{"formula": "hexagonal GaN (gallium nitride)", "sg": "P63mc, No. 186", "case": "PKA on the N sublattice, wurtzite structure, bonded to 4 Ga, 192-atom cell at 0 K, kicked about 3° off [000-1], 3° from pointing at a bonded neighbour, on a line that passes 0.1 Å from the Ga atom 1.9 Å ahead", "xc": "r2SCAN molecular dynamics", "greatest kinetic energy of any other atom (after a recoil of 11.9 eV) [eV]": 4.3, "greatest kinetic energy of any other atom (after a recoil of 14.3 eV) [eV]": 5.3, "greatest kinetic energy of any other atom (after a recoil of 17.2 eV) [eV]": 6.6, "greatest kinetic energy of any other atom (after a recoil of 20.6 eV) [eV]": 8.2, "greatest kinetic energy of any other atom (after a recoil of 24.8 eV) [eV]": 10.2, "greatest kinetic energy of any other atom (after a recoil of 29.7 eV) [eV]": 12.6}
{"formula": "InGaZnO4 (IGZO)", "case": "PKA on the O sublattice, layered, Ga/Zn-ordered structure, axes b < a < c, bonded to 3 In and 1 Zn, 182-atom cell at 0 K, kicked about 3° off [001], 60° from pointing at a bonded neighbour, on a line that passes 1.7 Å from the Zn atom 4.1 Å ahead", "xc": "r2SCAN molecular dynamics", "remark": "may be off, as a trajectory didn't conserve energy well", "greatest kinetic energy of any other atom (after a recoil of 14.3 eV) [eV]": 0.9}
{"formula": "cubic BN (boron nitride)", "sg": "F-43m, No. 216", "case": "PKA on the N sublattice, bonded to 4 B, 184-atom cell at 0 K, kicked about 3° off [100], 52° from pointing at a bonded neighbour, on a line that passes 0.2 Å from the N atom 3.6 Å ahead", "xc": "r2SCAN molecular dynamics", "greatest kinetic energy of any other atom (after a recoil of 11.9 eV) [eV]": 0.9, "greatest kinetic energy of any other atom (after a recoil of 17.2 eV) [eV]": 1.1, "greatest kinetic energy of any other atom (after a recoil of 20.6 eV) [eV]": 2.9, "greatest kinetic energy of any other atom (after a recoil of 24.8 eV) [eV]": 2.0, "greatest kinetic energy of any other atom (after a recoil of 27.1 eV) [eV]": 1.7, "greatest kinetic energy of any other atom (after a recoil of 29.7 eV) [eV]": 1.7}
{"formula": "HfO2 (hafnia)", "case": "PKA on the Hf sublattice, monoclinic baddeleyite structure, axes a < b < c, β = 99°, bonded to 7 O, 192-atom cell at 0 K, kicked along [-0.6 -0.44 1], 25° from pointing at a bonded neighbour, on a line that passes 0.9 Å from the O atom 2.0 Å ahead", "xc": "r2SCAN molecular dynamics", "greatest kinetic energy of any other atom (after a recoil of 35.7 eV) [eV]": 7.7, "greatest kinetic energy of any other atom (after a recoil of 42.8 eV) [eV]": 9.9, "greatest kinetic energy of any other atom (after a recoil of 51.4 eV) [eV]": 12.4}
{"formula": "cubic GaSb (gallium antimonide)", "sg": "F-43m, No. 216", "case": "PKA on the Sb sublattice, bonded to 4 Ga, 144-atom cell at 0 K, kicked along [1 0.08 0.09], 55° from pointing at a bonded neighbour, on a line that passes 1.6 Å from the Ga atom 4.8 Å ahead", "xc": "r2SCAN molecular dynamics", "greatest kinetic energy of any other atom (after a recoil of 15.7 eV) [eV]": 1.4, "greatest kinetic energy of any other atom (after a recoil of 17.2 eV) [eV]": 2.3}